Simulation summary

compound; method; length of the reacting W–Br bond in the first reactant [Å]; Mayer bond order of the reacting W-Br bond in the first reactant; Hirshfeld charge of W in the first reactant [e]; length of the reacting H–I bond in the second reactant [Å]; H–I Mayer bond order in the second reactant (reacting bond)
gas-phase conversion of WBr4I to WBr3I2 via protonolysis by HI with release of HBr; ωB97X-D3(BJ); 2.37; 1.21; 0.35; 1.61; 0.99